## Mn1 O12 Sc6 (R-3, No. 148)
DFT-HSE06 results
largest absolute integrated magnetization in any Mn atomic sphere: 2.68 Bohr magnetons
largest absolute integrated magnetization in any O atomic sphere: 0.47 Bohr magnetons

## Ag1 C2 Fe1 O6 (R-3, No. 148)
DFT-HSE06 results
largest absolute integrated magnetization in any Fe atomic sphere: 4.09 Bohr magnetons